[r2SCAN+rVV10] PO2 (P2_1/m): in-plane m_e* = 1.5 m_0, electron DOS effective mass = 6.7 m_0, N_c at 300 K = 4.4e+20 per cm³, splitting between the lowest and second-lowest conduction bands = 0.00 eV, m_h = 1.2 m_0, in-plane hole mass = 1.1 m_0
[r²SCAN] tetragonal CePdAl3: number of electrons in occupied 5d states per Ce atom = 2.3, Ce 5d-band center vs. E_F (occupied states) = -2.01 eV, number of electrons in occupied 4f states per Ce atom = 1.1, Ce 4f-band center vs. E_F (occupied states) = -0.31 eV, number of electrons in occupied 4d states per Pd atom = 9.3, Pd 4d-band center vs. E_F (occupied states) = -3.79 eV
[r2SCAN+rVV10] SrGa2Te4 (I4/m): electron DOS effective mass = 0.28 m_0, N_c at 300 K = 3.8e+18 per cm³, splitting between the lowest and second-lowest conduction bands = 2.10 eV, m_h = 0.42 m_0, hole density-of-states effective mass = 0.61 m_0, VB effective density of states at 300 K = 1.2e+19 per cm³
[r2SCAN+U] BiFeIrO6 (P-31c): 6s-projected local density of states at the Fermi level per eV per bismuth atom = 0.014, 6p-projected local density of states at the Fermi level per eV per bismuth atom = 0.027, 3d-projected local density of states at the Fermi level per eV per iron atom = 0.074, 5d-projected local density of states at the Fermi level per eV per iridium atom = 1.16, 2p-projected local density of states at the Fermi level per eV per oxygen atom = 0.16
[r²SCAN] CaNi2Al (P6_3/mmc): bulk resistivity times mean free path along the axis where the product is largest = 24.8 ×10⁻¹⁶ Ω m²
[r²SCAN] MgAg4Au5 (P4/mmm): interband part of Im ε(ω) at a photon energy of 0.5 eV = 72, interband part of Im ε(ω) at a photon energy of 0.75 eV = 30, interband part of Im ε(ω) at a photon energy of 1 eV = 20, interband part of Im ε(ω) at a photon energy of 1.25 eV = 15, interband part of Im ε(ω) at a photon energy of 1.5 eV = 9.2, interband part of Im ε(ω) at a photon energy of 2 eV = 5.2
[r²SCAN] CdGeO3 (C2/c): effective hole mass along the ab-plane normal = 2.1 m_0, effective hole mass parallel to b = 3.2 m_0, effective mass of holes in the a direction = 5.0 m_0
[r²SCAN] PtGaTaO6 (P42nm): number of electrons in occupied 5d states per Pt atom = 7.6, mean energy of the filled platinum 5d states measured from the valence band edge = -3.71 eV, number of electrons in occupied 4s states per Ga atom = 0.5, mean energy of the filled gallium 4s states measured from the valence band edge = -6.75 eV, number of electrons in occupied 4p states per Ga atom = 0.7, mean energy of the filled gallium 4p states measured from the valence band edge = -4.97 eV